1. *NH₃ + *I → *NH₂ + *HI on the mixed Al/Sc-terminated Al₃Sc(111) surface: harmonic transition-state theory on optB88-vdW//rev-vdW-DF2 (remark: the same calculation in rev-vdW-DF2 missed its lab check on barriers) common logarithm of the rate constant of the forward reaction in s⁻¹ per site, at 200 °C and unit coverages -3.6, common logarithm of the rate constant of the forward reaction in s⁻¹ per site, at 300 °C and unit coverages -0.9, common logarithm of the rate constant of the forward reaction in s⁻¹ per site, at 400 °C and unit coverages 0.9, log₁₀(k_−1/s⁻¹), reverse step, per site with θ = 1 for each reacting adsorbate, T = 300 °C 10.2
2. the reaction RuCl4* + AlH2* → AlH2Cl* + RuCl3* on Ru(0001): harmonic transition-state theory on optB88-vdW//rev-vdW-DF2 (remark: the same calculation in rev-vdW-DF2 missed its lab check on barriers; further bonds break past the saddle) common logarithm of the rate constant of the forward reaction in s⁻¹ per site, at 200 °C and unit coverages 9.0, common logarithm of the rate constant of the forward reaction in s⁻¹ per site, at 300 °C and unit coverages 9.7, common logarithm of the rate constant of the forward reaction in s⁻¹ per site, at 400 °C and unit coverages 10.3, log₁₀(k_−1/s⁻¹), reverse step, per site with θ = 1 for each reacting adsorbate, T = 300 °C 5.1
3. reaction Ti(N(CH3)2)2Cl2* + Al* → Ti(N(CH3)2)2Cl* + AlCl* on Al-terminated Al3Ti(110): harmonic transition-state theory on rev-vdW-DF2 (remark: this method missed its lab check on barriers; a lower path, on which other bonds change too, may exist) common logarithm of the rate constant of the forward reaction in s⁻¹ per site, at 200 °C and unit coverages 3.0, common logarithm of the rate constant of the forward reaction in s⁻¹ per site, at 300 °C and unit coverages 4.8, common logarithm of the rate constant of the forward reaction in s⁻¹ per site, at 400 °C and unit coverages 6.1, log₁₀(k_−1/s⁻¹), reverse step, per site with θ = 1 for each reacting adsorbate, T = 300 °C 1.6
4. O-transfer step from adsorbed CH₂C(O)CHNCH₂O to the Cu(111) surface, CH₂C(O)CHNCH₂O* → CH₂NCHC(CH₂)O* + O*: harmonic transition-state theory on rev-vdW-DF2 (remark: this method missed its lab check on barriers) log10(k_f/s⁻¹) at 200 °C 4.3, log10(k_f/s⁻¹) at 300 °C 5.7, log10(k_f/s⁻¹) at 400 °C 6.7, log₁₀(k_−1/s⁻¹), reverse step, per site with θ = 1 for each reacting adsorbate, T = 300 °C 10.6
5. F-transfer step from adsorbed Al(CH₃)F to the Mo(111) surface, Al(CH₃)F* → Al(CH₃)* + F*: harmonic transition-state theory on RPBE//rev-vdW-DF2 log10(k_f/s⁻¹) at 200 °C 7.9, log10(k_f/s⁻¹) at 300 °C 8.8, log10(k_f/s⁻¹) at 400 °C 9.4, log₁₀(k_−1/s⁻¹), reverse step, per site with θ = 1 for each reacting adsorbate, T = 300 °C 10.0
6. reaction Mo((CH3)3CNH)(NH2)* → Mo((CH3)3CN)(NH2)* + H* on Mo/N-terminated β-Mo2N(001): harmonic transition-state theory on RPBE//rev-vdW-DF2 (remark: the program warned about an electronic state; the barrier may be too low, as DFT didn't follow the whole path) log10(k_f/s⁻¹) at 200 °C 4.3, log10(k_f/s⁻¹) at 300 °C 5.9, log10(k_f/s⁻¹) at 400 °C 7.1, log₁₀(k_−1/s⁻¹), reverse step, per site with θ = 1 for each reacting adsorbate, T = 300 °C 0.4
7. reaction Rh(C2H4)2(Cp)* → Rh(cyclo[CCHCHCHCH])(C2H4)2* + H* on Rh(111): harmonic transition-state theory on RPBE//rev-vdW-DF2 (remark: the reactant is unbound in this method, so this means little) log10(k_f/s⁻¹) at 200 °C 8.0, log10(k_f/s⁻¹) at 300 °C 8.9, log10(k_f/s⁻¹) at 400 °C 9.5
8. scission of CH₃Cl* into CH₃* and Cl* on the (011) face of PtSi terminated by Si (axes b < a < c): harmonic transition-state theory on optB88-vdW//rev-vdW-DF2 (remark: the same calculation in rev-vdW-DF2 missed its lab check on barriers) log10(k_f/s⁻¹) at 200 °C 8.0, log10(k_f/s⁻¹) at 300 °C 8.8, log10(k_f/s⁻¹) at 400 °C 9.3, log₁₀(k_−1/s⁻¹), reverse step, per site with θ = 1 for each reacting adsorbate, T = 300 °C -13.4, log10 of the fraction of gas-phase collisions with the surface that lead to reaction at 300 °C -3.0
9. Cl-transfer step from adsorbed SiHCl₃ to the Co(0001) surface, SiHCl₃* → SiHCl₂* + Cl*: harmonic transition-state theory on r2SCAN+rVV10//rev-vdW-DF2 (remark: the same calculation in rev-vdW-DF2 missed its lab check on barriers; it probably has a faster way to split; the saddle is mainly another motion than the bond's breaking; a reactant or product has no intact minimum; further bonds break past the saddle) log10(k_f/s⁻¹) at 200 °C 9.0, log10(k_f/s⁻¹) at 300 °C 9.6, log10(k_f/s⁻¹) at 400 °C 10.0, log10 of the fraction of gas-phase collisions with the surface that lead to reaction at 300 °C -2.1
10. SiI_ads + H_ads -> HI_ads + Si_ads on t-WSi₂(112) (Si-terminated): harmonic transition-state theory on rev-vdW-DF2 (remark: this method missed its lab check on barriers; only an estimate, as no saddle converged) common logarithm of the rate constant of the forward reaction in s⁻¹ per site, at 200 °C and unit coverages -0.2, common logarithm of the rate constant of the forward reaction in s⁻¹ per site, at 300 °C and unit coverages 2.4, common logarithm of the rate constant of the forward reaction in s⁻¹ per site, at 400 °C and unit coverages 4.2, log₁₀(k_−1/s⁻¹), reverse step, per site with θ = 1 for each reacting adsorbate, T = 300 °C 12.5
11. the reaction CH3N* → CH3* + N* on Si-terminated TiSi(210) (axes b < c < a): harmonic transition-state theory on RPBE//rev-vdW-DF2 log10(k_f/s⁻¹) at 200 °C -4.4, log10(k_f/s⁻¹) at 300 °C -1.3, log10(k_f/s⁻¹) at 400 °C 1.0, log₁₀(k_−1/s⁻¹), reverse step, per site with θ = 1 for each reacting adsorbate, T = 300 °C 1.3
12. reaction Ti(CH3CH(CH3)OH)(CH3CH(CH3)O)(NH2)* → Ti(CH3CH(CH3)O)(NH2)* + CH3CH(CH3)OH* on N/Ti-terminated TiN(100): harmonic transition-state theory on rev-vdW-DF2 (remark: this method missed its lab check on barriers) log10(k_f/s⁻¹) at 200 °C 9.8, log10(k_f/s⁻¹) at 300 °C 10.3, log10(k_f/s⁻¹) at 400 °C 10.8, log₁₀(k_−1/s⁻¹), reverse step, per site with θ = 1 for each reacting adsorbate, T = 300 °C 10.4
13. decomposition of adsorbed IrO(acac) to adsorbed Ir(acac) and an adsorbed O atom on Ir(111), acac: acetylacetonate: harmonic transition-state theory on RPBE//rev-vdW-DF2 log10(k_f/s⁻¹) at 200 °C 8.2, log10(k_f/s⁻¹) at 300 °C 8.8, log10(k_f/s⁻¹) at 400 °C 9.4, log₁₀(k_−1/s⁻¹), reverse step, per site with θ = 1 for each reacting adsorbate, T = 300 °C 13.1
14. the reaction Ta(CH3O)3(NH3)* → Ta(CH3OH)(CH3O)2(NH2)* on N-terminated ε-TaN(10-11): harmonic transition-state theory on RPBE//rev-vdW-DF2 (remark: the barrier may be too low, as DFT didn't follow the whole path) log10(k_f/s⁻¹) at 200 °C 4.7, log10(k_f/s⁻¹) at 300 °C 6.3, log10(k_f/s⁻¹) at 400 °C 7.4, 300 °C reverse rate constant, log10(k/s⁻¹) 10.5
15. the reaction SiH3CH3* → CH3* + SiH3* on Si-terminated MnP-type RhSi(011) (axes b < a < c): harmonic transition-state theory on rev-vdW-DF2 (remark: this method missed its lab check on barriers) log10(k_f/s⁻¹) at 200 °C -7.0, log10(k_f/s⁻¹) at 300 °C -3.6, log10(k_f/s⁻¹) at 400 °C -1.1, log₁₀(k_−1/s⁻¹), reverse step, per site with θ = 1 for each reacting adsorbate, T = 300 °C -12.4, log10 of the fraction of gas-phase collisions with the surface that lead to reaction at 300 °C -15.1
16. surface step NiO(acac)* → NiO* + acac* on the Ni(111) surface, acac: acetylacetonate: harmonic transition-state theory on RPBE//rev-vdW-DF2 (remark: the saddle has no imaginary mode on a rigid slab; DFT didn't follow the whole path) log10(k_f/s⁻¹) at 200 °C 1.1, log10(k_f/s⁻¹) at 300 °C 3.0, log10(k_f/s⁻¹) at 400 °C 4.4, log₁₀(k_−1/s⁻¹), reverse step, per site with θ = 1 for each reacting adsorbate, T = 300 °C 10.2
17. reaction Ti(CH2)* → Ti* + CH2* on Si-terminated C49-TiSi2(021) (axes a < c < b): harmonic transition-state theory on RPBE//rev-vdW-DF2 (remark: the saddle has no imaginary mode on a rigid slab; an earlier saddle may be higher) log10(k_f/s⁻¹) at 200 °C 10.1, log10(k_f/s⁻¹) at 300 °C 10.6, log10(k_f/s⁻¹) at 400 °C 10.9, log₁₀(k_−1/s⁻¹), reverse step, per site with θ = 1 for each reacting adsorbate, T = 300 °C 9.6
18. MoSi₂(10-11) surface reaction CH₃CHCH* → CH₃CCH* + H* (hexagonal crystal structure, Si-terminated slab): harmonic transition-state theory on RPBE//rev-vdW-DF2 log10(k_f/s⁻¹) at 200 °C 4.8, log10(k_f/s⁻¹) at 300 °C 6.1, log10(k_f/s⁻¹) at 400 °C 7.1, log₁₀(k_−1/s⁻¹), reverse step, per site with θ = 1 for each reacting adsorbate, T = 300 °C 4.8
19. the reaction SiBr3I* → SiBr3* + I* on Si-terminated Mo3Si(110): harmonic transition-state theory on optB88-vdW//rev-vdW-DF2 (remark: the same calculation in rev-vdW-DF2 missed its lab check on barriers; DFT didn't follow the whole path) log10(k_f/s⁻¹) at 200 °C 12.3, log10(k_f/s⁻¹) at 300 °C 12.3, log10(k_f/s⁻¹) at 400 °C 12.3, log₁₀(k_−1/s⁻¹), reverse step, per site with θ = 1 for each reacting adsorbate, T = 300 °C -1.9, log10 of the fraction of gas-phase collisions with the surface that lead to reaction at 300 °C 0.0
20. CH₃N(C)CH₂CH₂N(C)CH₂* fragmentation step giving CH₃N(C)CH₂CH₂NC* + CH₂* on a CoAl(110) slab with an Al/Co mixed termination: harmonic transition-state theory on RPBE//rev-vdW-DF2 log10(k_f/s⁻¹) at 200 °C 5.9, log10(k_f/s⁻¹) at 300 °C 7.2, log10(k_f/s⁻¹) at 400 °C 8.1, log₁₀(k_−1/s⁻¹), reverse step, per site with θ = 1 for each reacting adsorbate, T = 300 °C -1.0
21. AlH(CH₃)₂* fragmentation step giving AlH(CH₃)* + CH₃* on an IrAl(110) slab with an Al/Ir mixed termination: harmonic transition-state theory on rev-vdW-DF2 (remark: this method missed its lab check on barriers; a bond is so stretched that an adsorbate may be little more than its pieces; it probably has a faster way to split) log10(k_f/s⁻¹) at 200 °C 8.0, log10(k_f/s⁻¹) at 300 °C 8.6, log10(k_f/s⁻¹) at 400 °C 9.1, log₁₀(k_−1/s⁻¹), reverse step, per site with θ = 1 for each reacting adsorbate, T = 300 °C 5.5
22. reaction HfCl4* + Si* → HfCl3* + SiCl* on Si-terminated HfSi(210) (axes b < c < a): harmonic transition-state theory on rev-vdW-DF2 (remark: this method missed its lab check on barriers; the barrier may be too low, as DFT didn't follow the whole path) common logarithm of the rate constant of the forward reaction in s⁻¹ per site, at 200 °C and unit coverages -3.3, common logarithm of the rate constant of the forward reaction in s⁻¹ per site, at 300 °C and unit coverages -0.5, common logarithm of the rate constant of the forward reaction in s⁻¹ per site, at 400 °C and unit coverages 1.4, log₁₀(k_−1/s⁻¹), reverse step, per site with θ = 1 for each reacting adsorbate, T = 300 °C 3.7
23. reaction WO(Cp)* → WO* + (Cp)* on W(110): harmonic transition-state theory on RPBE//rev-vdW-DF2 log10(k_f/s⁻¹) at 200 °C -3.3, log10(k_f/s⁻¹) at 300 °C -0.6, log10(k_f/s⁻¹) at 400 °C 1.3, log₁₀(k_−1/s⁻¹), reverse step, per site with θ = 1 for each reacting adsorbate, T = 300 °C 6.0
24. decomposition of adsorbed CH₃CH to adsorbed CH₃ and adsorbed CH on the Pt(111) surface: harmonic transition-state theory on RPBE//rev-vdW-DF2 log10(k_f/s⁻¹) at 200 °C -0.1, log10(k_f/s⁻¹) at 300 °C 2.2, log10(k_f/s⁻¹) at 400 °C 3.8, log₁₀(k_−1/s⁻¹), reverse step, per site with θ = 1 for each reacting adsorbate, T = 300 °C -1.9
25. CH₃CCH(a) → CH₃CC(a) + H(a) on NiAl(110)-Al/Ni: harmonic transition-state theory on RPBE//rev-vdW-DF2 log10(k_f/s⁻¹) at 200 °C 0.8, log10(k_f/s⁻¹) at 300 °C 3.1, log10(k_f/s⁻¹) at 400 °C 4.8, log₁₀(k_−1/s⁻¹), reverse step, per site with θ = 1 for each reacting adsorbate, T = 300 °C 6.2, log10 of the fraction of gas-phase collisions with the surface that lead to reaction at 300 °C -4.7
26. the reaction Al(N(CH3)2)(acac)* → Al(N(CH3)2)* + acac* on Al-terminated RuAl(100), acac: acetylacetonate: harmonic transition-state theory on r2SCAN+rVV10//rev-vdW-DF2 (remark: the same calculation in rev-vdW-DF2 missed its lab check on barriers) log10(k_f/s⁻¹) at 200 °C -10.1, log10(k_f/s⁻¹) at 300 °C -6.0, log10(k_f/s⁻¹) at 400 °C -3.0, log₁₀(k_−1/s⁻¹), reverse step, per site with θ = 1 for each reacting adsorbate, T = 300 °C 9.9
27. *AlFI₂ → *AlFI + *I on Al₃Ta(110) (Al-terminated): harmonic transition-state theory on RPBE//rev-vdW-DF2 log10(k_f/s⁻¹) at 200 °C 7.4, log10(k_f/s⁻¹) at 300 °C 8.3, log10(k_f/s⁻¹) at 400 °C 8.9, log₁₀(k_−1/s⁻¹), reverse step, per site with θ = 1 for each reacting adsorbate, T = 300 °C 11.1, log10 of the fraction of gas-phase collisions with the surface that lead to reaction at 300 °C 0.0
28. reaction CpH* → (Cp)* + H* on Si-terminated IrSi(011) (axes b < a < c): harmonic transition-state theory on rev-vdW-DF2 (remark: this method missed its lab check on barriers) log10(k_f/s⁻¹) at 200 °C 4.5, log10(k_f/s⁻¹) at 300 °C 6.1, log10(k_f/s⁻¹) at 400 °C 7.2, log₁₀(k_−1/s⁻¹), reverse step, per site with θ = 1 for each reacting adsorbate, T = 300 °C 8.1, log10 of the fraction of gas-phase collisions with the surface that lead to reaction at 300 °C 0.0